According to DFT-LDA, orthorhombic Pbcn HfO₂ (in-plane lattice fixed to the polar phase's (001) plane at 0% biaxial strain, most stable orientation of this phase) (remark: not checked against measurements) has an energy relative to the polar orthorhombic Pca2_1 film of 136.3 meV per formula unit.